amorphous Si3N4 with 4.3 NH2 and 4.3 NH per nm², reaction [C5HF6O2]* + MoO2Cl2 → Cl* + [C5HF6O2]MoO2Cl at a full inhibitor layer of hexafluoroacetylacetone (enol) (bound by Hhfac + NH2* → C5HO2F6* + NH3; 1.7 per nm²), 1.16 nm² cell, gas at 10 Pa by transition-state theory on rev-vdW-DF2//r2SCAN+rVV10 (remark: not checked against measurements; its edge-sharing tetrahedra may be unusually reactive; one patch of a glass that a learned potential made; the slab has a lower form; with estimated vibrations) => log10[k(400 °C)/s⁻¹] for the adsorbed precursor state reacting -0.9
amorphous Al2O3 with 7.2 OH per nm², reaction SiH3Me → SiH2Me* + H* (SiH3Me = methylsilane), 1.11 nm² cell, gas at 10 Pa by transition-state theory on optB88-vdW//r2SCAN+rVV10 (remark: r2SCAN+rVV10 missed its lab check on sticking probabilities; includes a surface proton's move; one patch of a glass that a learned potential made; the slab has a lower form; with estimated vibrations) => log10[k(250 °C)/s⁻¹] for the adsorbed precursor state reacting 0.4
amorphous HfO2 with 6.7 OH per nm², reaction O-[C6H11]* + MoO2Cl2 → O-MoOCl2(O[C6H11])* at a full inhibitor layer of 3-hexyne (bound by hexyne + H* → C6H11*; 2.5 per nm²), 1.19 nm² cell, gas at 10 Pa by transition-state theory on rev-vdW-DF2//r2SCAN+rVV10 (remark: not checked against measurements; from a constrained structure, not a true saddle; one patch of a glass that a learned potential made; with estimated vibrations) => log10[k(400 °C)/s⁻¹] for the adsorbed precursor state reacting 2.3
amorphous Ta2O5 with 4.7 OH per nm², reaction [C2H3O2]* + MoO2Cl2 → Cl* + [C2H3O2]MoO2Cl* at a full inhibitor layer of acetic acid (bound by AcOH + OH* → C2H3O2* + H2O; 3.9 per nm²), less one molecule per cell,, 1.27 nm² cell, gas at 10 Pa by transition-state theory on HSE06-D3(BJ)//r2SCAN+rVV10 (remark: not checked against measurements; one patch of a glass that a learned potential made; the slab has a lower form; with estimated vibrations) => log10[k(400 °C)/s⁻¹] for the adsorbed precursor state reacting 6.7
H–Si(110) (every top-layer Si singly H-terminated), reaction SiH4 → SiH3* + H* (opening one of the surface's Si-Si bonds), 1.25 nm² cell, gas at 10 Pa by transition-state theory on optB88-vdW//r2SCAN+rVV10 (remark: r2SCAN+rVV10 missed its lab check on sticking probabilities; with estimated vibrations) => log10[k(250 °C)/s⁻¹] for the adsorbed precursor state reacting -13.4
bare TiN(100), reaction RuCp2 → C10H9Ru* + H* (by C-H scission, with the H going to the surface's N; RuCp2 = bis(cyclopentadienyl)ruthenium) at a full inhibitor layer of 3-hexyne (bound by hexyne → C6H9* + ½ H2; 2.8 per nm²), 1.78 nm² cell, gas at 10 Pa by transition-state theory on optB88-vdW//r2SCAN+rVV10 (remark: not checked against measurements; a spectator ligand has slipped on or left its metal; an unconfirmed saddle; its electronic state is in doubt; with estimated vibrations) => log10[k(250 °C)/s⁻¹] for the adsorbed precursor state reacting -18.3
bare Pt(111), reaction HfCp2Me2 → Hf(C5H5)2Me* + Me* (HfCp2Me2 = bis(cyclopentadienyl)dimethylhafnium), 1.07 nm² cell, gas at 10 Pa by transition-state theory on rev-vdW-DF2//r2SCAN+rVV10 (remark: this method missed its lab check on sticking probabilities; a lower path may exist; a lower, reacted state exists; its electronic state is in doubt; with estimated vibrations) => log10[k(250 °C)/s⁻¹] for the adsorbed precursor state reacting 11.4
amorphous SiO2 with 4.1×10¹⁴ OH/cm², reaction O-H* + Ru(EtCp)2 → O-Ru(EtCp)* + EtCpH (Ru(EtCp)2 = bis(ethylcyclopentadienyl)ruthenium) at a full inhibitor layer of CF3COOH (bound by CF3COOH + OH* → C2O2F3* + H2O; 3.4 per nm²), 1.45 nm² cell, gas at 10 Pa by transition-state theory on rev-vdW-DF2//r2SCAN+rVV10 (remark: not checked against measurements; a higher saddle may lie on the way; crowded by its periodic images; from a constrained structure, not a true saddle; one patch of a glass that a learned potential made; the slab has a lower form; with estimated vibrations) => log10[k(250 °C)/s⁻¹] for the adsorbed precursor state reacting -23.1
Mo(110) (clean surface), reaction [C2H5O]* + Mo(NtBu)2(NMe2)2 → NMe2* + [C2H5O]Mo(NtBu)2(NMe2) (Mo(NtBu)2(NMe2)2 = bis(tert-butylimido)bis(dimethylamido)molybdenum) at a full inhibitor layer of ethanol (bound by EtOH → C2H5O* + ½ H2; 5.9 per nm²), less one molecule per cell,, 1.54 nm² cell, gas at 10 Pa by transition-state theory on rev-vdW-DF2//r2SCAN+rVV10 (remark: not checked against measurements; a lower path may exist; an unconfirmed saddle; the reference layer relaxed to a lower form; with estimated vibrations) => log10[k(250 °C)/s⁻¹] for the adsorbed precursor state reacting -16.9
bare Ru(0001), reaction Ru(tmm)(CO)3 → Ru(tmm)(CO)2* + CO* (Ru(tmm)(CO)3 = tricarbonyl(trimethylenemethane)ruthenium) at a full inhibitor layer of pentanenitrile (bound by BuCN → C5H8N* + ½ H2; 2.5 per nm²), less one molecule per cell,, 1.57 nm² cell, gas at 10 Pa by transition-state theory on rev-vdW-DF2//r2SCAN+rVV10 (remark: not checked against measurements; a higher saddle may lie on the way; an unconfirmed saddle; the inhibitors move aside, over an unknown barrier; with estimated vibrations) => log10[k(250 °C)/s⁻¹] for the adsorbed precursor state reacting 10.5
bare W(110), reaction [C8H20NSi]* + HfCl4 → Cl* + [C8H20NSi]HfCl3* at a full inhibitor layer of butyl(dimethylamino)dimethylsilane (bound by SiMe2(nBu)(NMe2) → SiC8H20N* + ½ H2; 2.0 per nm²), 1.48 nm² cell, gas at 10 Pa by transition-state theory on rev-vdW-DF2//r2SCAN+rVV10 (remark: not checked against measurements; from a constrained structure, not a true saddle; with estimated vibrations) => log10[k(250 °C)/s⁻¹] for the adsorbed precursor state reacting 0.7
Cu(111) (clean surface), reaction Ru(EtCp)2 → Ru(EtCp)* + EtCp* (Ru(EtCp)2 = bis(ethylcyclopentadienyl)ruthenium) at a full inhibitor layer of pyrrole (bound by pyrrole → C4H4N* + ½ H2; 4.0 per nm²), 1.48 nm² cell, gas at 10 Pa by transition-state theory on optB88-vdW//r2SCAN+rVV10 (remark: not checked against measurements; from a constrained structure, not a true saddle; the inhibitors move aside, over an unknown barrier; with estimated vibrations) => log10[k(250 °C)/s⁻¹] for the adsorbed precursor state reacting -20.6
amorphous WO3 slab with a surface OH density of 4.1 per nm², modeling the native oxide on tungsten, reaction O-[C4H13NSi]* + HfCl4 → O-HfCl3* + [C4H13NSi]Cl at a full inhibitor layer of bis(dimethylamino)dimethylsilane (bound by SiMe2(NMe2)2 + 2 H* → SiC4H13N* + C2H7N; 2.0 per nm²), less one molecule per cell,, 1.46 nm² cell, gas at 10 Pa by transition-state theory on rev-vdW-DF2//r2SCAN+rVV10 (remark: not checked against measurements; an upper limit; one patch of a glass that a learned potential made; the product isn't quite the equation's; with estimated vibrations) => log10[k(250 °C)/s⁻¹] for the adsorbed precursor state reacting -17.6
hydroxylated monoclinic ZrO2(-111) with 4.5 bridging OH nm⁻², reaction Ru(tmm)(CO)3 → Ru(tmm)(CO)2* + CO (Ru(tmm)(CO)3 = tricarbonyl(trimethylenemethane)ruthenium) at a full inhibitor layer of trimethoxy(propyl)silane (bound by Si(nPr)(OMe)3 + H* → SiC5H13O2* + CH4O; 2.3 per nm²), 1.33 nm² cell, gas at 10 Pa by transition-state theory on ωB97M-V//r2SCAN+rVV10 (remark: not checked against measurements; from a constrained structure, not a true saddle; with estimated vibrations) => log10[k(250 °C)/s⁻¹] for the adsorbed precursor state reacting -40.2
NH2/NH3-terminated AlN(0001), with NH2 on 3/4 and NH3 on 1/4 of the topmost Al atoms, reaction N-H* + Ru(cymene)(chd) → N-Ru(chd)(cymene·H)* (Ru(cymene)(chd) = (1,3-cyclohexadiene)(p-cymene)ruthenium), 1.00 nm² cell, gas at 10 Pa by transition-state theory on rev-vdW-DF2//r2SCAN+rVV10 (remark: this method missed its lab check on sticking probabilities; a lower path may exist; crowded by its periodic images; the polar slab has an unscreened field; with estimated vibrations) => log10[k(250 °C)/s⁻¹] for the adsorbed precursor state reacting -12.0
Cu native-oxide surrogate, Cu2O(100) with 5.6 bridging OH per square nanometer, reaction C4H12NSi* + H2O → C4H13NOSi + H* at a full inhibitor layer of bis(dimethylamino)dimethylsilane (bound by SiMe2(NMe2)2 + H* → SiC4H12N* + C2H7N; 1.4 per nm²), 1.43 nm² cell, gas at 10 Pa by transition-state theory on HSE06-D3(BJ)//r2SCAN+rVV10 (remark: r2SCAN+rVV10 missed its lab check on layers' densities and losses; with estimated vibrations) => log10[k(250 °C)/s⁻¹] for the adsorbed precursor state reacting -5.1